{"compound": "(101) surface of α-cristobalite SiO2 with a single-silanol density of 4.9 nm⁻²", "system": "C atom (in a molecule with no bond to the surface; bonded to O and Co; one of 6 alike) of intact adsorbed dicobalt hexacarbonyl tert-butylacetylene, coverage 0.61 per nm²", "method": "PBEsol ΔSCF on r²SCAN+rVV10 geometries", "remark": "its lab check passed, but had no case like this; less sure, as electrons probably drifted into a level that the hole pulls down", "core-level C 1s binding energy (from the vacuum level of the adsorbate-free surface, calibrated to one measured line) [eV]": 292.84}